Simulation summary

Q: What does CCSD(T)//ωB97X-D3(BJ) give for the gas-phase electron-impact dissociative ionization e + CH2=CHCN → H⁺ + CHCHCN + 2e (parent molecule: acrylonitrile)?
A: The thermochemical reaction threshold ΔE(0 K) is 18.43 eV.

Task: estimate the r2SCAN+rVV10//rev-vdW-DF2 result for bond scission in Ta(NH)F5* to give TaF5* and NH* on the N-terminated ε-TaN(10-11) slab (remark: the same calculation in rev-vdW-DF2 missed its lab check; the barrier may be far too high, as the path may not begin at the reactant's lowest pose).
Answer: E_a from the adsorbed reactant 0.73 eV

Task: estimate the B2GP-PLYP-D3(BJ)//ωB97X-D3(BJ) result for gaseous MgH(NHMe) (name: hydrido(methylamido)magnesium) (remark: not checked against measurements).
Answer: vertical ionization potential 8.02 eV, adiabatic IP 7.73 eV, electron affinity E(optimized neutral) − E(optimized anion) 0.16 eV and anion vertical electron detachment energy (VEDE) 0.68 eV

Q: What does HSE06 + Boltzmann transport with a constant mean free path give for La2RhSi3 (P6/mmm) (r2SCAN structure) (remark: not checked against measurements)?
A: The three-axis average of the transverse orbital MR at a field-mean free path product of 100 T nm is 4.3 %, the three-axis average of the transverse orbital MR at a field-mean free path product of 1000 T nm is 93 %, the three-axis-averaged longitudinal orbital magnetoresistance at Bλ = 100 T·nm is 2.3 % and the three-axis-averaged longitudinal orbital magnetoresistance at Bλ = 1000 T·nm is 32 %.

Q: What does RPBE//r2SCAN+rVV10 give for the etch step (*O)Si(OH)3 + H2O(g) → *OH + Si(OH)4(g) (H2O breaking the last Si-O back bond; once the site has reacted with 2 H2O) on amorphous SiO2 with 4.1 OH per nm² (at the Si that starts bonded to O at 1.61, O at 1.61, O at 1.63 and O at 1.65 Å, whose 1.63 Å bond breaks, 1.45 nm² cell) (remark: not checked against measurements; one patch of a glass that a learned potential made; one site of one small amorphous model; the surface is metastable, as it has a lower form)?
A: The binding energy of the reactant to the surface (negative if bound) is -0.40 eV, the E(separated products) − E(separated reactants) is 0.15 eV, the E(separated products) − E(separated reactants) at the best site found is -0.08 eV and the ΔE (separated reactants → adsorbed products) is -0.21 eV.

Q: What does r2SCAN give for Tc incorporated on the Ga sublattice in monoclinic Ga<sub>2</sub>O<sub>3</sub> (on Ga bonded to 4 O at 1.84 Å on average, magnetization 1 μB per cell at charge +3 and 2 μB per cell at charge +2, not the lowest-energy form at charge +2) (remark: the host also self-traps holes; such energies were too low in their lab check)?
A: The vertical excitation energy from the VBM to the defect level, initial charge state +3 is 1.38 eV.

Q: What does ωB97M-V/C-PCM//B3LYP-D4 give for Si-O bond breaking by F⁻(aq) in a cluster model of hydrogen silsesquioxane (SiH(OH)2-OSiH3) (1 M etchant, 3 more waters treated explicitly, associative channel) (remark: this method missed its lab check)?
A: The activation free energy at 25 °C (largest rise from the reactants or any earlier minimum) is 48.0 kJ mol⁻¹ and the log10 of the per-bond transition state theory rate in s⁻¹ at 25 °C in 1 M etchant is 4.4.

Q: What does r2SCAN+rVV10 give for an isolated slab with 8 metal-atom layers built from bulk ferroelectric Pca21 HfO2 in the (101) orientation (c-axis polarization, per 36 Å² cell: 1 extra F⁻ on the positive side, 1 extra H⁺ on the negative side) (remark: the same calculation in HSE06 missed its lab check; sensitive to the arrangement of H; the k-mesh can miss a band edge)?
A: The IP (bulk VBM, P⁺ surface) is 7.05 eV and the bulk-referenced IP on the negative side of the polarization is 6.17 eV.

Task: estimate the ωB97X-D3(BJ) result for gaseous Al(CF3)3 (name: tris(trifluoromethyl)aluminium).
Answer: centre-to-ligand Al–C distance 2.009 angstrom, minimum bond angle θ(C–Al–C) 119 ° and largest C–Al–C bond angle 121 °

Q: What does rev-vdW-DF2 give for a layer of surface-bound CN on a (110) slab of tetragonal MoSi2 terminated by both Mo and Si atoms (slab area 1.25 × 10⁻¹⁴ cm² per cell) (remark: at best metastable in rev-vdW-DF2; a forced packing, past saturation)?
A: The work function of the adsorbate-covered surface at 16.8 per nm² is 9.64 eV and the Δq_Bader per adsorbate (mean, negative for electron gain) at 16.8 nm⁻² is -0.53 e.

Q: What does scalar-relativistic r2SCAN give for the phosphorus–iridium neutral-atom pair in isolation (lowest-energy electronic solution found, interaction potential in units of the bare nucleus–nucleus Coulomb energy) (remark: not checked against measurements)?
A: The φ(r = 0.6 Å) is 0.0323, the φ(r = 0.7 Å) is 0.0222 and the φ(r = 0.8 Å) is 0.0155.

Task: estimate the r2SCAN on r2SCAN+rVV10 geometries result for a free-standing (001) film of 6 cation layers cut from polar orthorhombic (Pca21) HfO2 (polar axis c, 1×2 cell, with 2 × (OH⁻ added on the positive face and H⁺ added on the negative face), doped with 1 Be for Hf and 1 O vacancy per 52 Å² cell, dopants in the outermost cation layer at the polarization's positive face) (remark: not checked against measurements; includes a lasting rearrangement of the host; sensitive to the arrangement of H).
Answer: change in the vacuum level difference across the slab relative to the undoped slab (positively polarised face minus negatively polarised face) 0.22 eV

Task: estimate the r2SCAN result for an In atom (bonded to 5 O; 3.21 Å from the defect) at an O vacancy holding two H (charge +2; as one H on metal and a hydroxyl; the missing O was bonded to 2 In, 1 Ga and 1 Zn; nearest metals In at 1.6 Å, Ga at 2.4 Å, In at 2.5 Å, Zn at 2.8 Å and In at 3.7 Å) in amorphous mixed oxide of indium, gallium and zinc in the atomic proportions 4:1:1 (remark: not checked against measurements; a learned potential made the glass; without the cell's charged background, about 0.2 eV higher per unit of positive charge; with the core hole its sign may differ).
Answer: In 1s BE shift (initial state only) vs. mean In BE of the defect-free film 0.65 eV and defect-induced initial-state shift in the In 1s binding energy of the same atom 0.46 eV

Q: What does ωB97M-V//r2SCAN+rVV10 give for HfCl4 on the fluorinated (0001) surface of wurtzite ZnO, bridging F density 5.6 nm⁻² (0.92 intact molecules per nm²) (remark: not checked against measurements; the slab has an unscreened polarization field; a bond of the surface opens)?
A: The adsorption energy E_ads (negative = exothermic) is -3.04 eV.

Q: What does rev-vdW-DF2 give for an ordered monolayer of the phosphonic acid C18H39O3P (R-PO(OH)2 → RPO3H* + ½ H2, R = octadecyl) on bare Ag(111) surface (remark: not checked against measurements; a small difference, which magnifies errors)?
A: The energy change per molecule added on taking the packing density from 3.47 to 3.97 per nm² (negative if energy is released) is -2.6 eV and the energy change per molecule added on taking the packing density from 3.97 to 4.63 per nm² (negative if energy is released) is -2.3 eV.

Q: What does HSE06-D3(BJ)//r2SCAN+rVV10 give for SiH2I2 adsorbed on amorphous Si3N4 film surface with NH2 and NH site densities of 4.3 and 4.3 nm⁻², respectively (1.16 nm² of surface per supercell) (remark: not checked against measurements; one patch of a glass that a learned potential made; the adsorbed molecule has a nearly broken bond; the slab has a lower form)?
A: The molecular adsorption energy, E(surface + molecule) − E(surface) − E(molecule) is -1.35 eV.

Task: estimate the r2SCAN-D4//ωB97X-D3(BJ) result for H⁺ fragment ion production via e⁻ + GeH2Br2 → GeHBr2 + H⁺ + 2e⁻ in the gas phase (remark: not checked against measurements).
Answer: thermochemical reaction threshold ΔE(0 K) 16.78 eV

Q: What does vdW-DF2 give for TiBr4 on unpassivated, bare Mo(110) (0.89 intact molecules per nm²) (remark: partly dissociated, with a bond stretched by over 18%; at best metastable, as a reacted form is lower in r2SCAN+rVV10)?
A: The minimum Ti-Mo distance between adsorbate Ti and surface Mo is 2.64 angstrom.

Q: What does CCSD(T)//ωB97X-D3(BJ) give for the gas-phase dissociation AsCl2(NHMe) → AsCl2 + NHMe (remark: not checked against measurements)?
A: The bond dissociation energy at 0 K is 2.84 eV.

Q: What does PBEsol on HSE06 geometries give for As_Zr in baddeleyite (ZrO2) (charge 0, spin 1/2, about C1 symmetry, nucleus: O with 3 Zr at 2.09 to 2.21 Å, 2.51 Å from the atom with the most spin) (remark: this charge is never the stable one)?
A: The isotropic ¹⁷O HFCC is -14.9 MHz, the ¹⁷O anisotropic hfi parameter (A∥ − a)/2 is -6.37 MHz, the C_Q(¹⁷O) is -1.61 MHz and the atomic spin population (Voronoi partitioning) is 0.046 electrons.

Task: estimate the rev-vdW-DF2 result for Pd4 cluster adsorbed on graphene (no chemical reaction with the support) (remark: the same calculation in r2SCAN+rVV10 missed its lab check).
Answer: energy of the heaped or upright form less the flat-lying form -0.76 eV

Q: What does r2SCAN+rVV10 give for hydroxylated α-Al2O3(0001) (15.3 bridging OH per nm²) with adsorbed C2F4 (0.73 intact molecules per nm²)?
A: The minimum nonbonded C(ads)···O(surf) distance is 2.80 angstrom, the largest C-F bond length change, adsorbed minus free molecule is 0.004 angstrom and the largest-magnitude change in C-C bond length on adsorption (signed) is -0.004 angstrom.

Task: estimate the PBE0-D3(BJ)//ωB97X-D3(BJ) result for the gas-phase ion-pair formation e⁻ + SiF3I → SiF3⁺ + I⁻ + e⁻ (remark: not checked against measurements).
Answer: thermochemical reaction threshold ΔE(0 K) 9.61 eV

Task: estimate the r2SCAN result for an interstitial K atom in porous organosilicate glass (SiCOH) with two methyls per three Si atoms (charge state 0, averaged over the lowest-energy site in each cell) (remark: not checked against measurements; the glass is a bond-switching model; charge or spin leaves the guest in some cells).
Answer: solution energy relative to bulk K 0.45 eV and dissolution energy with respect to a free K atom -0.40 eV